Relaxed structures from a DFT study of the reaction Te-O + HF → Te-F + H-O of one molecule with one Te-O bond in amorphous TeO2

They can include metastable forms, forms that only their symmetry keeps from distorting, and reference structures, such as a clean host or a free molecule. Many lattices were held, and may come from another functional. Learned potentials proposed many of the starting structures, and made any amorphous part.

A cell of the film after the reaction (1 F, 1 H, 68 O and 34 Te atoms), relaxed in r2SCAN+rVV10:
104
Lattice="11.6874 0.4127 0.1072 0.4073 12.16 -0.1858 0.1017 -0.1891 11.2822" pbc="T T T"
O 1.513 7.284 0.09
Te 9.33 10.445 0.106
O 10.433 12.177 0.144
Te 2.363 3.129 0.207
O 7.769 11.515 0.31
Te 3.986 7.152 0.378
O 8.114 8.694 0.459
O 5.287 12.285 0.523
O 8.263 6.027 0.627
O 10.624 7.837 0.648
O 0.565 2.719 0.796
O 8.874 3.261 0.872
O 5.589 7.595 1.266
Te 7.484 4.37 1.518
O 3.875 5.437 1.453
Te 9.08 7.41 1.664
O 3.165 8.055 1.874
O 6.664 2.439 1.988
O 9.578 10.309 2
Te 5.364 10.721 1.964
Te 1.269 8.004 2.166
Te 8.822 1.624 2.272
O 10.249 5.709 2.27
O 2.296 3.6 2.358
O 1.082 6.145 2.402
O 10.76 1.508 2.491
O 3.569 11.134 2.498
O 1.608 1.009 2.618
Te 0.421 2.463 2.769
Te 5.027 1.903 2.91
O 6.143 12.032 3.05
Te 3.347 5.101 3.247
Te 6.142 7.638 3.327
O 8.861 3.074 3.489
O 4.787 3.871 3.503
O 5.332 9.333 3.562
O 4.771 6.533 3.916
Te 10.897 5.979 4.016
Te 2.741 12.083 4.01
O 8.563 0.336 4.068
O 10.905 7.872 4.076
O 1.954 7.978 4.121
F 0.746 10.172 4.112
Te 9.689 10.756 4.064
O 8.098 9.692 4.278
O 3.534 1.309 4.422
O 6.094 2.061 4.517
O 9.04 5.927 4.554
O 0.528 1.828 5.137
Te 8.181 4.215 5.272
O 6.65 7.739 5.301
Te 0.686 8.46 5.436
O 4.042 11.217 5.547
O 9.952 3.881 5.839
Te 6.759 0.887 5.889
Te 10.599 1.892 6.132
O 9.414 10.914 6.13
Te 7.826 9.003 6.179
O 7.903 2.3 6.349
O 3.31 4.944 6.31
O 1.221 6.766 6.345
Te 4.462 9.598 6.349
Te 4.167 3.034 6.372
O 2.039 9.534 6.519
O 6.366 10.211 6.479
H 1.656 10.448 6.507
O 11.849 12.131 6.62
O 7.874 5.419 6.891
O 5.285 1.359 7.005
O 5.723 3.914 6.964
Te 6.052 5.96 7.272
O 10.246 7.963 7.271
Te 2.271 5.812 7.646
O 11.059 2.656 7.849
Te 10.594 11.341 7.823
O 6.854 7.738 7.875
O 3.251 2.787 8.026
Te 10.194 6.4 8.205
O 3.481 7.09 8.159
O 4.252 10.158 8.155
O 9.136 0.654 8.367
Te 2.954 0.87 8.768
O 8.37 3.499 9.083
O 6.227 5.393 9.075
O 12.12 12.07 9.19
O 7.988 9.635 9.336
O 11.723 6.89 9.417
Te 6.525 3.294 9.507
Te 10.113 2.705 9.568
O 8.958 6.931 9.565
Te 2.785 9.563 9.564
O 4.515 1.19 9.751
O 10.759 4.402 9.815
Te 7.347 7.974 9.815
O 1.784 1.787 9.949
O 2.994 11.426 9.988
Te 6.457 12.049 10.242
O 7.025 1.511 10.466
O 2.059 4.536 10.617
O 4.077 8.986 10.792
Te 0.748 11.696 10.943
O 1.218 9.862 11.079
Te 11.983 6.13 11.199
O 6.453 4.089 11.259

A cell of the film after the reaction (1 F, 1 H, 68 O and 34 Te atoms), relaxed in r2SCAN+rVV10:
104
Lattice="11.8755 -0.2767 -0.0967 -0.278 11.3203 -0.3705 -0.0941 -0.3688 12.1484" pbc="T T T"
O 2.338 10.803 -0.333
O 10.47 5.671 0.035
O 1.907 7.181 -0.016
O 5.055 6.689 0.095
Te 0.051 4.841 0.188
O 5.418 9.52 0.194
O 8.496 2.453 0.265
O 7.838 7.507 0.252
O 0.19 9.671 0.321
O 0.351 1.113 0.518
Te 10.349 1.55 0.605
O 3.309 1.995 0.743
O 7.356 4.798 0.801
O 6.369 0.849 1.121
O 9.481 10.497 1.136
Te 3.58 3.926 1.318
Te 1.717 9.226 1.333
Te 8.234 6.221 1.658
O 11.33 3.531 1.849
Te 5.968 10.652 1.819
O 4.099 10.451 2.145
Te 4.776 7.279 2.16
O 4.965 3.205 2.384
O 4.03 5.609 2.515
O 6.639 6.841 2.52
O 0.338 8.367 2.492
O 2.247 3.537 2.57
O 1.555 10.736 2.596
O 0.819 5.828 2.787
Te 10.128 10.174 2.818
Te 6.658 2.447 2.897
O 9.134 8.528 3.133
Te 3.273 0.568 3.52
O 8.066 4.786 3.501
O 6.065 0.813 3.64
Te 0.498 4.061 3.552
O 2.507 7.784 3.808
O 9.018 -0.116 4.027
Te 0.667 7.266 4.075
O 5.051 7.769 4.075
O 10.738 4.947 4.256
O 1.854 1.458 4.666
O 6.148 3.11 4.69
O 3.626 11.035 4.725
O 8.629 2.327 4.809
Te 7.992 8.502 4.82
O 11.181 1.208 5.069
Te 9.049 4.845 5.063
O 1.603 5.437 5.073
H 7.737 2.447 5.234
Te 5.222 4.858 5.156
O 8.747 6.803 5.302
Te 3.629 8.168 5.372
O 0.821 10.362 5.622
O 9.365 9.403 5.688
Te 9.4 0.805 5.832
O 3.859 3.842 5.994
O 3.976 6.469 6.116
F 7.309 0.565 6.18
Te 1.037 1.214 6.337
O 1.788 7.958 6.279
O 1.16 3.235 6.55
Te 4.727 0.933 6.626
O 6.473 5.012 6.569
Te 2.109 4.829 6.799
O 6.898 8.627 6.782
O 9.592 2.514 7.118
O 11.337 7.918 7.222
O 4.734 10.661 7.211
O 2.972 1.13 7.283
Te 0.917 9.444 7.273
O 0.213 5.413 7.494
O 11.066 10.367 7.676
Te 5.389 8.888 7.872
Te 9.724 9.049 7.881
Te 7.483 5.993 8.162
O 5.546 1.884 8.457
O 8.59 10.731 8.461
O 5.919 6.885 8.651
Te 10.285 2.492 8.84
O 10.05 4.36 9.019
Te 11.552 5.818 9.043
O 7.081 4.47 9.164
O 1.489 7.144 9.319
Te 5.174 3.421 9.408
O 6.084 9.682 9.401
O 8.631 2.13 9.711
O 10.395 8.773 9.748
O 8.515 6.791 9.835
O 0.568 4.856 10.319
O 1.927 0.826 10.436
O 3.874 7.934 10.386
Te 8.065 -0.292 10.48
O 3.733 2.665 10.488
Te 2.711 6.396 10.577
O 6.253 2.911 10.964
O 8.012 9.299 10.992
Te 0.508 10.743 11.038
O 9.897 0.126 11.189
Te 3.641 0.833 11.226
Te 8.076 3.532 11.233
Te 5.728 7.739 11.175
Te 9.327 7.898 11.153
O 10.892 2.636 11.507

A cell of the film after the gas was taken out (68 O and 34 Te atoms), relaxed in r2SCAN+rVV10:
102
Lattice="11.8755 -0.2767 -0.0967 -0.278 11.3203 -0.3705 -0.0941 -0.3688 12.1484" pbc="T T T"
O 2.337 10.759 -0.229
O 10.457 5.627 -0.013
O 1.812 7.205 -0.014
Te 0.056 4.828 0.142
O 5 6.741 0.111
O 8.525 2.527 0.198
O 5.425 9.592 0.241
O 7.633 7.677 0.268
O 0.188 9.634 0.411
Te 10.315 1.589 0.535
O 0.326 1.073 0.562
O 7.326 4.918 0.616
O 3.41 1.921 0.815
O 9.403 10.18 0.929
O 6.375 0.886 1.214
Te 3.657 3.85 1.41
Te 1.72 9.126 1.379
Te 8.193 6.291 1.589
O 11.302 3.464 1.808
Te 6.013 10.67 1.875
Te 4.763 7.262 2.21
O 4.147 10.498 2.211
O 2.221 3.487 2.536
O 0.336 8.264 2.523
O 4.919 3.13 2.641
O 4.032 5.587 2.571
O 6.603 6.748 2.558
Te 10.143 10.057 2.599
O 1.578 10.623 2.704
O 0.773 5.735 2.803
Te 6.738 2.483 2.954
O 8.275 4.754 3.146
O 9.169 8.499 3.181
Te 3.235 0.538 3.539
Te 0.44 3.962 3.534
O 9.135 -0.019 3.69
O 6.258 0.851 3.79
O 2.469 7.673 3.852
Te 0.626 7.145 4.112
O 5.025 7.792 4.113
O 9.164 2.536 4.291
O 10.777 4.803 4.353
O 6.485 3.286 4.737
O 1.856 1.356 4.812
Te 8.983 4.481 4.847
Te 7.946 8.515 4.845
O 3.984 -0.246 5.102
O 1.56 5.31 5.085
O 11.19 0.837 5.263
Te 5.262 4.895 5.257
O 8.465 6.788 5.255
Te 3.568 8.136 5.396
Te 9.346 0.98 5.451
O 9.31 9.522 5.726
O 1.026 10.279 5.773
O 3.862 3.789 5.88
O 3.985 6.463 6.149
O 1.762 7.823 6.343
Te 1.181 1.018 6.522
Te 4.805 0.983 6.554
O 1.253 3.096 6.73
Te 2.101 4.754 6.821
O 6.943 8.52 6.838
O 5.444 10.768 6.754
O 9.605 2.508 6.91
O 6.226 4.896 6.876
O 11.276 7.843 7.186
O 3.116 0.877 7.406
Te 0.917 9.271 7.396
O 0.242 5.354 7.499
O 11.124 10.296 7.677
Te 5.42 9.019 7.818
Te 9.686 9.071 7.809
Te 7.366 6.088 8.174
O 8.605 10.796 8.34
O 5.585 1.854 8.429
Te 10.251 2.476 8.669
O 5.815 7.049 8.653
O 10.003 4.337 8.88
Te 11.509 5.779 9.019
O 6.955 4.654 9.331
O 1.425 7.142 9.325
O 6.016 9.913 9.322
Te 5.161 3.371 9.413
O 8.61 2.141 9.546
O 10.392 8.782 9.741
O 8.448 6.839 9.842
O 0.508 4.809 10.293
Te 8.064 -0.192 10.359
O 1.966 0.756 10.512
O 3.782 2.555 10.524
O 3.781 8.034 10.46
Te 2.696 6.481 10.595
O 7.949 9.361 10.807
O 6.303 2.866 10.917
O 9.895 0.163 11.106
Te 9.276 8.005 11.117
Te 0.521 10.702 11.112
Te 8.087 3.609 11.151
Te 5.738 7.786 11.245
Te 3.686 0.74 11.298
O 10.939 2.595 11.452
